| Compound | Space group | System | Functional | Work function [eV] |
|---|---|---|---|---|
| (100) YZn2Ga2 surface | #139 | 10.1-Å-thick slab | r2SCAN | 4.17 |
| (10-11) MnSn surface | #191 | 4.2-Å-thick slab | HSE06 | 4.07 |
| (001) Ta3Al2C surface | #213 | 5.3-Å-thick slab | WC | 3.97 |
| CoFe | Pm-3m | (110) surface, 5.9 Å film | LDA | 5.27 |